How well do first-principles methods describe Rh5B4 (P63/mmc)?

Density: calculated: DFT (r2SCAN) 9.57 g/cm³; DFT-PBE 9.42 g/cm³; DFT-PBEsol 9.696 g/cm³ | expt.: 9.6 g/cm³ (hexagonal, theoretical density from lattice)